Simulation summary

r²SCAN on r²SCAN+rVV10 geometries predicts that intact adsorbed SiMe3(NMe2) on bare Si(100), with buckled dimers (p(2×2)) (coverage 0.85 per nm²) has a ΔE_vac relative to the adsorbate-free surface of -1.42 eV.

r²SCAN on r²SCAN+rVV10 geometries predicts that intact adsorbed AlCl3 on dehydrated a-SiO2 (strained, exposed Si sites, 1.4 free OH nm⁻²) (at a coverage of 0.69/nm²) (remark: one small patch, and a learned potential made the glass; the surface is metastable, as it has a lower form; at best metastable, as a reacted form is lower) has a ΔE_vac relative to the adsorbate-free surface of 0.40 eV.

r²SCAN on r²SCAN+rVV10 geometries gives intact adsorbed NH3 on hydroxylated monoclinic HfO2(-111), with 2.3 terminal OH and 2.3 bridging OH per nm² (coverage 0.76 per nm²) a ΔE_vac relative to the adsorbate-free surface of -0.47 eV.

r²SCAN on r²SCAN+rVV10 geometries predicts that reacted hexafluoroacetylacetone (enol) (split into C5HF6O2 (with no bond to the surface) and H (on N)) on (0001)-oriented β-Si3N4 with surface concentrations of 6.0 × 10¹⁴ NH2/cm² and 6.0 × 10¹⁴ NH/cm² (at a coverage of 0.67/nm²) (remark: other products may be lower) has a ΔE_vac relative to the adsorbate-free surface of 1.23 eV.

r²SCAN on r²SCAN+rVV10 geometries gives intact adsorbed EtOH on hydroxylated α-Al2O3(0001), with 15.3 bridging OH per nm² (coverage 0.73 per nm²) a ΔE_vac relative to the adsorbate-free surface of 0.02 eV.

r²SCAN on r²SCAN+rVV10 geometries gives reacted hexafluoroacetylacetone (enol) (split into C5HF6O2 (on Zr) and H (on O)) on bare monoclinic ZrO2(-111) (coverage 0.75 per nm²) (remark: other products may be lower) a ΔE_vac relative to the adsorbate-free surface of -0.20 eV.